DFT results

Ba2Re2O9 in Pnma
functional: r2SCAN
density: 6.02 g/cm³
cohesive energy: 5.81 eV/atom

LiAlO2 (lithium metaaluminate) in P41212
functional: DD-RSH-CAM
calculated excess of the least direct gap over the band gap by DD-RSH-CAM: 0.00 eV